First-principles data

Crystal  Symmetry  Case  Theory  Elastic constant C33 [GPa]  Elastic constant C44 [GPa]  Energy relative to the unstrained cell [meV/atom]  Mean in-plane stress, positive in tension [GPa]  Poisson's ratio (Hill average)  Longitudinal speed of sound in a polycrystal [km/s]
AlBAs$_{2}$  R3m  ε$_{biax}$ = +0.8% in the (0001) plane  PBEsol  220.9  51.64  1.329  1.486  0.223  6.227